DFT results

Calculations on the reaction NH2(surface) + 1/2 Br2(g) → Br(surface) + 1/2 N2(g) + H2(g) on AlN(0001) with every outermost Al singly capped (NH2:NH3 = 3:1), following NH2 → Br ligand exchange at 6.0 nm⁻² (simulation cell with a 1.00 nm² cross-section parallel to the surface) with RPBE//r²SCAN+rVV10 (remark: not checked against measurements; a rebuilt layer, which a real surface needn't reach; the polar slab has an unscreened field) yield a mean ΔE_rxn from zero up to this coverage of -0.30 eV.

With rev-vdW-DF2//r²SCAN+rVV10, we obtain for the reaction HF(g) → HF(surface, split or whole) on hydroxylated (111) surface of bixbyite In2O3 with 3.4 bridging OH groups per nm², following adsorption of 0.6 HF per nm² (simulation cell with a 1.78 nm² cross-section parallel to the surface) (remark: not checked against measurements) a mean ΔE_rxn from zero up to this coverage of -1.35 eV.

With RPBE//r²SCAN+rVV10, we obtain for the reaction 1/2 Cl2(g) → Cl(surface) on initially unpassivated aluminum (100) surface with chlorine adsorbed to an areal density of 3.1 atoms/nm² (simulation cell with a 1.27 nm² cross-section parallel to the surface) (remark: r2SCAN+rVV10 missed its lab check; a rebuilt layer, which a real surface needn't reach) a mean ΔE_rxn from zero up to this coverage of -1.96 eV and a coverage-averaged reaction energy, 0.8 nm⁻² → this coverage of -2.03 eV.

Calculations on the reaction HF(g) → F(surface) + 1/2 H2(g) on initially bare Ir(111), after adsorbing 15.7 F per nm² (0.76 nm² cell) with r²SCAN+rVV10 (remark: this method missed its lab check) yield a mean ΔE_rxn from zero up to this coverage of 0.19 eV.